Task: estimate the WC result for Pb2SSe(100) surface (space group #31) (film 8.6 angstroms in thickness).
Answer: electron affinity (EA) 3.44 eV

Task: estimate the HISS result for the (010) surface of ScGaN2 (space group Cm) (5.1 Å film).
Answer: electron affinity (EA) 2.25 eV

Q: What does HSE06+D3(BJ) give for a two-dimensional (2D) nanosheet of InGeS3 (space group #12) (1-layer)?
A: The electron affinity (EA) is 4.40 eV.

Task: estimate the DFT (r2SCAN) result for BaZnO2(010) surface (space group #33) (film 7.3 angstroms in thickness).
Answer: electron affinity (EA) 1.61 eV

Q: What does HSEsol give for InGaAl3Sb5(010) surface (space group #44) (film 6.6 angstroms in thickness)?
A: The electron affinity (EA) is 4.66 eV.

Q: What does r²SCAN+D3(BJ) give for a two-dimensional (2D) nanosheet of TeO3 (space group #12) (3 layers thick)?
A: The electron affinity (EA) is 6.50 eV.

Task: estimate the DFT (r2SCAN) result for Ag2PbMnCl6(11-20) surface (space group #148) (film 13.3 angstroms in thickness).
Answer: electron affinity (EA) 3.50 eV

Task: estimate the DFT (r2SCAN) result for CsHg2GaSe4(001) surface (space group #23) (film 4.6 angstroms in thickness).
Answer: electron affinity (EA) 3.09 eV

Task: estimate the r²SCAN+D3(BJ) result for a two-dimensional (2D) nanosheet of ZrW2O8 (space group #164) (2 layers thick).
Answer: electron affinity (EA) 5.30 eV

Q: What does DFT-PBEsol give for a (11-20) thin film of LiBr (approximately 8 Å thick, with I on the outermost Br sites)?
A: The electron affinity (EA) is 2.25 eV.

Task: estimate the hybrid DFT (HSE06) result for the neutral Se vacancy (site 3 of 3) in a sheet of HfSnSSe3 (24-atom supercell) (remark: doubtful).
Answer: electron affinity (EA) 5.02 eV

Q: What does DFT (r2SCAN) give for Ca2Ti3O8(110) surface (space group #12) (film 15.7 angstroms in thickness)?
A: The electron affinity (EA) is 3.12 eV.

Task: estimate the r²SCAN+D4 result for the (010) surface of RbK4F5 (space group C2/m) (7.6 Å film).
Answer: electron affinity (EA) 0.40 eV

Task: estimate the rev-vdW-DF2 result for CaAg2GeS4(100) surface (space group #23) (film 16.9 angstroms in thickness).
Answer: electron affinity (EA) 4.93 eV

Task: estimate the rMGGAC result for a sheet of h-BN (space group P63/mmc) (2 layers).
Answer: electron affinity (EA) 0.66 eV
In experiments on BN (cubic, F-43m), the electron affinity is -0.3 eV.

Task: estimate the LAK result for SnGe2SeTe2(010) surface (space group #8) (film 8.4 angstroms in thickness).
Answer: electron affinity (EA) 3.94 eV